DFT results

GGA-PBEsol gives a (110) film of RuIrSi2 (about 15 Å thick, with Ni for the outermost Ru) a calculated band gap Eg of 0.00 eV.
rVV10 gives carbon replacing nitrogen in rock-salt ZrN (substitution level 1/16) an electronic density of states near the Fermi level (within about 0.4 eV) of 0.335 states/eV per atom.
PBE+SOC gives the (001) surface of rock-salt InN in Fm-3m (14.1 Å film) (remark: doubtful: it includes the strain energy of another functional's geometry) a surface energy per unit area of 0.78 J m⁻².
PBE+D3(BJ) predicts that ZrTe2O8 in No. 164 has a static εr of 14.4.
GGA-PBE gives Al4ZrBaSi3Ge in No. 6 a formation energy per atom of -0.20 eV per atom.
GGA-PBEsol gives gallium replacing aluminum (next to 6 Al, 2 Cu, 2 Mo and 2 Ta) in Al5CuMoTa in No. 123 (substitution level 1/20) an electronic density of states near the Fermi level (within about 0.4 eV) of 0.361 states/eV per atom.
vdW-DF-cx predicts that the (110) facet of ordered Ta0.5Nb0.5N in No. 36 (d_slab = 8.2 Å) has an E_vac − E_CBM of 2.83 eV.
GGA-PBEsol gives a neutral vacant lithium site (13-fold site) in Li15Si4 in No. 220 (calculated in a cell of 38 atoms) (remark: doubtful) an electronic density of states near the Fermi level (within about 0.4 eV) of 0.297 states/eV per atom.
GGA-PBE gives Mo2CuLi2O8 in No. 2 a directionally averaged hole effective mass (harmonic mean) of 2.624 m₀, a Hill-averaged shear modulus GH of 35.20 GPa, a modulus of elasticity (Hill average) of 85.94 GPa, a highest zone-center phonon frequency of the computed cell of 854.6 cm⁻¹, a largest single-site spin moment (m_max) of 0.581 μ_B and an isotropic Poisson ratio (VRH) of 0.221.
GGA-PBEsol gives ZrHf2Y in No. 25 an electronic density of states near the Fermi level (within about 0.4 eV) of 0.966 states/eV per atom.
GGA-PBE gives indium replacing zinc in ZnPtY2 in No. 123 (substitution level 1/8) an a-axis lattice constant of 3.563 angstrom, a unit cell dimension c of 7.059 angstrom, a mean dopant–neighbour distance over the 14 closest atoms of 3.334 angstrom and a relative change in mean atomic volume of 1.202 %.
r²SCAN predicts that beta-Co has a net spin moment of 1.81 μ_B/atom. When it is measured, the saturation moment per atom is 1.753 μB (fcc, 0 K).
r²SCAN predicts that GdSc2InO6 in P-3m1 (remark: doubtful: it includes the strain energy of another functional's geometry) has a formation energy per atom of -3.16 eV per atom.
r²SCAN predicts that BaH2GeO4 in No. 122 has a formation energy per atom of -1.99 eV per atom.
GGA-PBE predicts that the (001) facet of CrSb2 in No. 58 (d_slab = 6.3 Å) (remark: doubtful: it includes the strain energy of another functional's geometry) has a surface energy per unit area of 0.71 J m⁻².
optB88-vdW gives a neutral vacant sulfur site (next to 1 Mo and 2 Ta) in a sheet of MoWTaS6 (calculated in a cell of 27 atoms) a vacuum work function of 5.86 eV.
PW91 gives the (001) facet of TiN (d_slab = 12.6 Å) (remark: doubtful: it includes the strain energy of another functional's geometry) a surface energy per unit area of 1.14 J m⁻².
GGA-PBE predicts that Mn substituting for Ti in C14 Laves phase TiFe2 in P63/mmc (25% Mn) (remark: doubtful) has an electronic density of states near the Fermi level (within about 0.4 eV) of 1.053 states/eV per atom, a spin polarisation in the vicinity of the Fermi level of -1.33 %, a total spin magnetic moment of the cell of 14.61 μ_B and a largest single-site spin moment (m_max) of 3.270 μ_B.
GGA-PBE gives In2Al2As3P in Fmm2 an a-axis lattice constant of 8.309 angstrom, a b-axis lattice constant of 8.337 angstrom and a unit cell dimension c of 11.80 angstrom.
GGA-PBE predicts that Al3Ga3P4As2 in No. 25 has a calculated largest energy gap near the Fermi level of 1.356 eV and a calculated HOMO-LUMO gap of 1.356 eV.
PET-OMAD-S (machine-learned potential) predicts that the (100) surface of Li3In in I4/mmm (6.3 Å film) has a surface energy per unit area of 0.60 J m⁻².
GGA-PBE predicts that a neutral vacant indium site (site 2 of 2) in In3Sc4N7 in No. 12 (calculated in a cell of 42 atoms) (remark: doubtful: the moment doesn't fit the electron count, so bands are partly filled on this k-mesh) has a total spin magnetic moment of the cell of 1.853 μ_B and a largest single-site spin moment (m_max) of 0.318 μ_B.
vdW-DF-cx predicts that the (100) facet of AuPS4 in No. 82 (d_slab = 6.6 Å) (remark: doubtful: it includes the strain energy of another functional's geometry) has a surface energy per unit area of -0.08 J m⁻².
GGA-PBE predicts that the (110) facet of L21 AlRu2Ti (d_slab = 8.5 Å) has a calculated band gap Eg of 0.00 eV.